First-principles data

We ran r2SCAN ΔSCF on r2SCAN+rVV10 geometries on an O atom (in a molecule with no bond to the surface; bonded to C; accepting an H bond from O) of intact adsorbed hexafluoroacetylacetone (enol) on amorphous SiO2 with 4.1 Si-CH3 per nm² (coverage 0.69 per nm²) (remark: not checked against measurements; one small patch, and a learned potential made the glass; at best metastable, as a reacted form is lower) and found that its core-level O 1s binding-energy shift (relative to O bonded to C in gaseous Hhfac) is -1.49 eV, its initial-state part of the O 1s shift (relative to O bonded to C in gaseous Hhfac) is -0.51 eV and its final-state (screening) part of the O 1s shift (relative to O bonded to C in gaseous Hhfac) is -0.98 eV.
We ran PBEsol ΔSCF on r2SCAN+rVV10 geometries on an O atom (in O4Ru; bonded to Ru) of reacted RuO4 (split into O3Ru (on Mo) and O (on Mo)) on Mo(110) slab with a p(2×1) array of O adatoms in threefold-coordinated hollows (½ monolayer) (coverage 0.89 × 10¹⁴ cm⁻²) (remark: not checked against measurements; other products may be lower) and found that its O 1s BE shift (after adding the work function of the surface without adsorbates, reference: O attached to Ru in RuO4 vapor) is -4.61 eV.
When an O atom (neighbours Zn at 2.02 Å (which has 4 O), In at 2.15 Å (5 O), In at 2.15 Å (6 O), In at 2.17 Å (5 O)) in amorphous oxide with a metal composition of In:Ga:Zn = 1:1:2 (pristine structure from quench run 2) is calculated with HSE06 ΔSCF on r2SCAN geometries (remark: not checked against measurements; a learned potential made the glass), the E_B(O 1s) − ⟨E_B(O 1s, defect-free film)⟩ is 0.22 eV.
When an O atom (neighbours Zn at 1.97 Å (which has 4 O), Zn at 2.04 Å (3 O), Zn at 2.07 Å (4 O), In at 2.13 Å (5 O); 2.78 Å from the defect) at an O vacancy (charge 0; the missing O was bonded to 1 Ga and 2 Zn; nearest metals Zn at 1.6 Å, Ga at 1.7 Å, Zn at 1.8 Å, Zn at 2.7 Å and Zn at 3.3 Å) in amorphous-phase InGaZnO4 is calculated with r2SCAN ΔSCF (remark: not checked against measurements; a learned potential made the glass), the E_B(O 1s) − ⟨E_B(O 1s, defect-free film)⟩ is 0.38 eV.
When an O atom (bonded to S) of intact adsorbed MeSO3H on Ru(0001), with a quarter layer of O in hcp hollows (2×2) (coverage 0.99 per nm²) is calculated with RPBE ΔSCF on r2SCAN+rVV10 geometries (remark: not checked against measurements; at best metastable, as a reacted form is lower), the core-level O 1s binding-energy shift (relative to O bonded to S in gaseous MeSO3H, after adding the adsorbate-free surface's work function) is -1.34 eV.
We ran r2SCAN ΔSCF on the Ru_Hf defect in monoclinic HfO2 (charge -2, atom: O with 3 Hf at 2.06 to 2.11 Å, 2.9 Å from the defect) (remark: such values missed their lab check) and found that its ΔE_B(O 1s) relative to the same site in the perfect lattice is -1.15 eV, its O 1s BE shift referenced to the mean over O sites in the pristine host is -0.90 eV, its initial-state contribution to the O 1s core-level shift relative to the same site in the perfect crystal is -1.09 eV and its ΔE_B(O 1s) due to final-state effects (vs. the same site in the pristine host) is -0.06 eV.
We ran LAK ΔSCF on r2SCAN geometries on an O atom (neighbours Ga at 1.87 Å (which has 4 O), Ga at 2.05 Å (5 O), In at 2.10 Å (5 O)) in amorphous indium gallium oxide with an atomic In:Ga ratio of 3:1 (pristine structure from quench run 2) (remark: not checked against measurements; a learned potential made the glass) and found that its E_B(O 1s) − ⟨E_B(O 1s, defect-free film)⟩ is 0.21 eV.
We ran PBEsol ΔSCF on r2SCAN geometries on an O atom (bonded to 1 Ti at 1.78 Å and 1 Hf at 1.96 Å with an angle of 127°; 1.6 Å into the monoclinic HfO2(010) from the electrode's outer plane) in a stack of m-HfO2(010) with TiN(001) top and bottom electrodes and 7.5 additional O atoms per nm² (remark: atoms' shifts narrowly missed their lab check; one small model of the interface; the shift's zero is unsure by a few tenths of an eV) and found that its O 1s binding energy shift relative to the average in monoclinic HfO2(010) at 3 to 5.5 Å from the metal is -1.15 eV, its initial-state part of ΔE_B(O 1s) w.r.t. the mean E_B of sites 3–5.5 Å from the metal in monoclinic HfO2(010) is -0.42 eV and its ΔBE_final-state(O 1s) (reference: mean line in m-HfO2(010), 3–5.5 Å from the metal) is -0.73 eV.